Computed values

crystal  case  functional  remark  net Ir GPC at 100 °C [atoms/nm²]
thermal ALD of Ir on Ir(211) from Ir(C2H4)2(acac), then NH3  doses: 10 Pa for 2 s then 100 Pa for 10 s, with 5 s purges, acac: acetylacetonate  a mean-field microkinetic model on optB88-vdW//rev-vdW-DF2 (worse than guessing on published processes)  this model missed its lab check; every site acts as a step edge in the model; the model has no sink for the precursor's carbon, so any that stays limits growth; no growth of Ir, with solid C favoured; that may be false, as this functional puts deposition too far uphill  0.00